Computed values

| Compound | System | Theory | Remark | Effective coordination number of Zr | Mean bond length of Zr [Å] | Effective coordination number of O | Mean bond length of O [Å] |
|---|---|---|---|---|---|---|---|
| monoclinic ZrO2 (P21/c) | clamped to the polar phase's (111) plane at 0% biaxial strain, in its own lowest orientation | r²SCAN+rVV10 | the monoclinic phase is strongly distorted | 6.2 | 2.131 | 3.2 | 2.135 |